Al3Ca3N5(10-1) in P-1, #2
functional: HSE06, as a correction to r2SCAN
electron affinity by HSE06: -0.10 eV
ionisation energy by HSE06 at the most stable face: 3.72 eV

Al7N8Sc(001) in Cm, #8
functional: HSE06, as a correction to r2SCAN
remark: from the mean of two faces 1.8 eV apart; about 0.4 eV more on a face of like energy
electron affinity by HSE06: 0.65 eV
ionisation energy by HSE06 at the most stable face: 6.01 eV

I2MgO6(100) in P2_1, #4
functional: HSE06, as a correction to r2SCAN
remark: a learned potential puts a cut that couldn't be used 0.09 J/m² lower
electron affinity by HSE06: 3.37 eV
ionisation energy by HSE06 at the most stable face: 8.50 eV

Ba2InO6Ta(100) in Fm-3m, #225
functional: HSE06, as a correction to r2SCAN
remark: from the mean of two faces 2.0 eV apart
electron affinity by HSE06: -0.06 eV
ionisation energy by HSE06 at the most stable face: 5.89 eV

stannite CdCu2SiTe4(001)
functional: HSE06, as a correction to r2SCAN
electron affinity by HSE06: 3.68 eV
ionisation energy by HSE06 at the most stable face: 5.01 eV

AgO8TmW2(010) in P2/c, #13
functional: HSE06, as a correction to r2SCAN
remark: 4f levels left out
electron affinity by HSE06: 3.67 eV
ionisation energy by HSE06 at the most stable face: 7.02 eV

BeCu2S4Sn(001) in I-42m, #121
functional: HSE06, as a correction to r2SCAN
electron affinity by HSE06: 3.98 eV
ionisation energy by HSE06 at the most stable face: 5.27 eV

BaLa2ZnO5 in I4/mcm, (112) surface
functional: HSE06, as a correction to r2SCAN
remark: about 1.0 eV less on a face of like energy
electron affinity by HSE06: 0.83 eV
ionisation energy by HSE06: 5.49 eV

GeO6SrTe(0001) in P312, #149
functional: HSE06, as a correction to r2SCAN
remark: about 2.9 eV more on a face of like energy
electron affinity by HSE06: 0.38 eV
ionisation energy by HSE06: 5.63 eV

two-layer pseudowollastonite (CaSiO3) in C2/c, (10-1) surface
functional: HSE06, as a correction to r2SCAN
electron affinity by HSE06: 1.98 eV
ionisation energy by HSE06 at the most stable face: 8.50 eV

O11Se2V2(11-1) in C2/c, #15
functional: HSE06, as a correction to r2SCAN
electron affinity by HSE06: 6.33 eV
ionisation energy by HSE06: 10.06 eV

Mg3NiO4 in Pm-3m, (100) surface
functional: HSE06, as a correction to r2SCAN+U
remark: from the mean of two faces 0.4 eV apart
electron affinity by HSE06: 0.73 eV
ionisation energy by HSE06: 5.81 eV

AlGaN2(10-10) in P3m1, #156
functional: HSE06, as a correction to r2SCAN
electron affinity by HSE06: 2.26 eV
ionisation energy by HSE06 at the most stable face: 6.50 eV

BaO6Ta2(100) in Pmma, #51
functional: HSE06, as a correction to r2SCAN
remark: from the mean of two faces 1.2 eV apart
electron affinity by HSE06: 2.61 eV
ionisation energy by HSE06 at the most stable face: 6.68 eV

M-O4TaY(010)
functional: HSE06, as a correction to r2SCAN
electron affinity by HSE06: 2.90 eV
ionisation energy by HSE06: 8.61 eV

trirutile-type MgO6Ta2(110)
functional: HSE06, as a correction to r2SCAN
electron affinity by HSE06: 4.18 eV
ionisation energy by HSE06: 8.64 eV